crystal; space group; case; functional; remark; result
Ti3Ru4Ni2Al3; P-3m1; P-3m1 order with 33% unlike pairs; WC; doubtful: it includes the strain energy of another functional's geometry; configurational energy relative to the ordered P-3m1 structure containing 67% unlike pairs -0.822 meV per atom
Hf2Sn3S4Se6; P3m1; +1.5% biaxial strain in the (0001) plane, other dimensions held; r²SCAN+rVV10; -; direction-averaged hole mass m_h (harmonic mean) 0.307 m_e